DFT results

optB86b-vdW run on Si2C3 (space group I-4m2) (remark: doubtful: it includes the strain energy of another functional's geometry) finished: formation energy = 0.05 eV/atom
HSE06 run on CaYB2O6 (space group R-3) finished: formation energy = -2.75 eV/atom
vdW-DF-C09 run on ordered TiW0.25Mo0.75C (space group R3m) (remark: doubtful: it includes the strain energy of another functional's geometry) finished: formation energy = -0.46 eV/atom
OFR2 run on ordered In0.6Ga0.2Al0.2Sb (space group R3m) (remark: doubtful: it includes the strain energy of another functional's geometry) finished: formation energy = -0.17 eV/atom
HSE06 run on YCu5 (space group F-43m) (remark: doubtful: it includes the strain energy of another functional's geometry) finished: formation energy = -0.16 eV/atom
PBEsol run on Rh5Ru (space group P4/mmm) finished: formation energy = 0.01 eV/atom
rVV10 run on Mg4Ag3Ga (space group P4/mmm) (remark: doubtful: it includes the strain energy of another functional's geometry) finished: formation energy = -0.21 eV/atom
PET-OMAD-S (machine-learned potential) run on Cu2InBSe4 (space group I-4) finished: formation energy = -0.25 eV/atom
r2SCAN+rVV10 run on Y3Pt2CuAl3 (space group P-62m) finished: formation energy = -0.96 eV/atom
SevenNet-0 (machine-learned potential) run on MgSc2SeS2Te (space group P1) finished: formation energy = -1.37 eV/atom
HSE06 run on SrCaPBr (space group R3m) (remark: doubtful: it includes the strain energy of another functional's geometry) finished: formation energy = -1.71 eV/atom
MACE-MPA-0 (machine-learned potential) run on In3ScO6 (space group R-3) finished: formation energy = -2.19 eV/atom
LDA run on ordered CdSn0.5Ge0.5As2 (space group I-42m) finished: formation energy = -0.03 eV/atom
TM run on Ca2HgNSb (space group P4/mmm) finished: formation energy = -0.64 eV/atom
r2SCAN run on Ag2ZnPbTe4 (space group I-42m) finished: formation energy = -0.22 eV/atom
r2SCAN+rVV10 run on Rh2ZnSi2 (space group P4/mbm) finished: formation energy = -0.46 eV/atom
PET-MAD-S 1.6 (machine-learned potential) run on ordered Mg0.8Cd0.2Te (space group R3m) finished: formation energy = -0.98 eV/atom
PBEsol run on KZnHgGaSe4 (space group I-4) finished: formation energy = -0.53 eV/atom
PBEsol run on chalcopyrite AgFeSe2 finished: formation energy = -0.11 eV/atom
optB88-vdW run on ScAlIn (space group F-43m) finished: formation energy = -0.15 eV/atom
MS2 run on CaIrAs (space group P-6m2) (remark: doubtful: it includes the strain energy of another functional's geometry) finished: formation energy = -0.62 eV/atom
r2SCAN run on Ba2BO3Br (space group P321) finished: formation energy = -2.87 eV/atom
GAM run on AgIn3Sb2Te2 (space group P-4m2) finished: formation energy = -0.15 eV/atom
BEEF-vdW run on TlHfS2Cl (space group P2_1/m) finished: formation energy = -1.44 eV/atom